First-principles data

SnGe2SeTe2 [P3m1]; PET-OMat-S (machine-learned potential); bulk modulus: 30 GPa
hexagonal ZrFe6Si6 [P6/mmm]; MACE-MPA-0 (machine-learned potential) (remark: not the ground state); bulk modulus: 165 GPa
Na2Cd3Se2S2 [Cmm2]; PET-OMAD-S (machine-learned potential); bulk modulus: 37 GPa
rhombohedral Ag4AlGa3O8 [R-3m]; SevenNet-l3i5 (machine-learned potential); bulk modulus: 142 GPa
monoclinic ordered Hf0.5Zr0.5N [C2/m]; PET-OMat-S (machine-learned potential); bulk modulus: 245 GPa
tetragonal Al2AsPO8 [I-4]; MACE-MPA-0+D3(BJ) (machine-learned potential); bulk modulus: 19 GPa
Y2S3 [Pbcn]; GGA-PBEsol; bulk modulus: 76 GPa
tetragonal molybdenum trioxide [P4/nmm]; r²SCAN; bulk modulus: 106 GPa